formula & space group & case & functional & remark & result & observed \\
\hline
SnCdSe$_{2}$ & Pmmn & - & DFT-LDA & - & electronic density of states near the Fermi level (within about 0.2 eV) 0.021 states/eV per atom & - \\
Pt$_{2}$MgGa & P4/mmm & - & WC & - & volume per atom 15.2 Å³ per atom & - \\
Al$_{2}$C & P$\bar{3}$m1 & - & r2SCAN meta-GGA & - & volume per atom 14.8 Å³ per atom & - \\
HfWSe$_{2}$Te$_{2}$ & P$\bar{6}$m2 & - & rVV10 & - & B$_{0}$ 36 GPa & - \\
Al$_{3}$P$_{2}$As & P$\bar{4}$m2 & - & DFT (PBEsol) & - & transverse wave speed c$_{T}$ in a polycrystalline solid 3.921 km s⁻¹; Debye temperature from elastic wave velocities 469.2 K & - \\
SrPtTeO6 & P312 & -1.5% biaxial strain in the (0001) plane & vdW-DF3-opt1 & - & E$_{strained}$ − E$_{unstrained}$ 5.319 meV atom⁻¹; avg. in-plane stress (+ = tension) -3.906 GPa & - \\
La$_{3}$Zn$_{2}$Ge & Cmmm & - & DFT (PBEsol) & - & volume per atom 25.2 Å³ per atom & - \\
Al$_{4}$P$_{3}$As & P$\bar{4}$m2 & - & rSCAN & - & hole effective mass (harmonic mean over directions) 0.361 m_0 & - \\
Ti$_{3}$Mo$_{2}$Al & P4/mmm & - & TPSS & - & volume per atom 15.8 Å³ per atom & - \\
wurtzite SiGe & P63mc & - & r2SCAN meta-GGA & - & theoretical direct band gap 0.784 eV & - \\
wurtzite CdS & P63mc & +3% uniaxial strain along [0001] & HSE06 hybrid DFT & - & theoretical direct band gap 1.877 eV & unstrained CdS (P63mc): band gap = 2.42 eV (bulk) \\
Ba2InTaO6 & Fm-3m & - & DFT (PBEsol) & - & formation enthalpy -2.77 eV/atom & - \\
Rb2Ra2SO2 & C2/m & - & HSE06 hybrid DFT & - & calculated density 5.013 g/cc; average nearest-neighbor distance ⟨d$_{NN}$⟩ 2.760 Å; a 15.39 Å; b-axis lattice constant 4.302 Å; cell parameter along the c axis 6.974 Å; β (conventional cell) 99.71 ° & - \\
Ag$_{3}$AlGa$_{2}$O$_{6}$ & C2/m & - & HSE06 hybrid DFT & - & formation enthalpy -1.53 eV/atom & - \\
AuCu & Pmmn & - & vdW-DF3-opt2 & - & theoretical electronic band gap 0.00 eV & - \\
Ac$_{4}$N$_{2}$O$_{2}$BrCl & Cm & - & SG4 & - & m$_{e}$* 0.31 m_0 & - \\
Ga$_{4}$GeSb$_{2}$Se & I$\bar{4}$2m & - & DFT (PBEsol) & - & formation enthalpy -0.17 eV/atom & - \\
Mg$_{2}$Rh$_{6}$C & Fm$\bar{3}$m & - & r2SCAN meta-GGA & - & volume per atom 13.5 Å³ per atom & - \\
ZnScS$_{2}$ & R$\bar{3}$m & - & r2SCAN meta-GGA & - & electronic density of states near the Fermi level (within about 0.2 eV) 0.573 states/eV per atom; average Fermi velocity 2.929 10⁵ m/s; unscreened plasma energy averaged over polarisation directions 2.981 eV; in-plane Drude plasma frequency 2.811 eV; Drude ħω_p (c-axis component) 3.296 eV; ρ$_{0λ}$ averaged over transport directions 18.71 10⁻¹⁶ Ω m² & - \\
Zr$_{4}$N$_{3}$O & Cmmm & - & DFT (PBEsol) & without LO-TO splitting & highest optical phonon frequency at Γ 609 1/cm & - \\
CoFeGe4Mn2Y2 & C222 & - & PET-OMat-S (machine-learned potential) & - & formation enthalpy -0.52 eV/atom & - \\
Al5P3AsSb & R3m & - & PET-OMat-S (machine-learned potential) & - & volume per atom 23.0 Å³ per atom & - \\
MoNiCu2 & P4mm & - & r2SCAN meta-GGA & - & theoretical electronic band gap 0.00 eV & - \\
Ti$_{2}$MoAl & P4/mmm & - & r2SCAN meta-GGA & - & a 3.248 Å; cell parameter along the c axis 6.084 Å; calculated density 5.658 g/cc; average nearest-neighbor distance ⟨d$_{NN}$⟩ 2.730 Å & - \\